Simulation summary

When the reaction O-H* + MoO2Cl2 → O-MoO2Cl* + HCl on HfO2(-111) (monoclinic, hydroxylated, terminal OH 2.3/nm², bridging OH 2.3/nm²) (1.31 nm² cell, gas at 10 Pa) is calculated with transition-state theory on rev-vdW-DF2//r²SCAN+rVV10 (remark: not checked against measurements; with estimated vibrations), the Arrhenius activation energy of desorption of the gaseous product (250 °C) is 0.28 eV and the log10 of the rate constant of desorption of the gaseous product in s⁻¹ (250 °C) is 12.3.
We ran RPBE//r²SCAN+rVV10 on the etch step (*O)3Si(OH) + H2O(g) + NH3(g) → (*O)2Si(OH)2 + *OH + NH3(g) (H2O breaking the Si-O back bond, with NH3 as the proton's relay) on amorphous SiO2 with 4.1 OH per nm² (at the Si that starts bonded to O at 1.59, O at 1.62, O at 1.64 and O at 1.65 Å, whose 1.62 Å bond breaks, 1.45 nm² cell) (remark: not checked against measurements; a better way to the gas may need less; one patch of a glass that a learned potential made; one site of one small amorphous model; the surface is metastable, as it has a lower form) and found that its desorption energy of the gaseous product is 0.31 eV.
We ran HSE06 on r²SCAN geometries on an O atom (bonded to 2 In and 2 Ga; 3.01 Å from the defect) at interstitial H (charge -1; as H on metal; nearest metals In at 1.7 Å, Ga at 2.4 Å, In at 2.6 Å, In at 3.1 Å and In at 3.2 Å) in amorphous InGaZnO4 (remark: such values missed their lab check; a learned potential made the glass; usually not the lowest form at this charge) and found that its quadrupole coupling C_Q of ¹⁷O is 2.02 MHz.
When V_Ru-mediated Nb_Ru diffusion in hcp Ru [P63/mmc] (path: the lowest for long-range travel) is calculated with GGA-PBEsol, the migration barrier is 2.51 eV.
We ran transition-state theory on rev-vdW-DF2//r²SCAN+rVV10 on AsH3 adsorbed on Si(110) slab with one H adsorbed on each Si atom of the top layer (1.25 nm² cell, gas at 10 Pa) (remark: not checked against measurements) and found that its log10 of the equilibrium fractional coverage by the intact molecule, ignoring reactions (250 °C) is -9.0.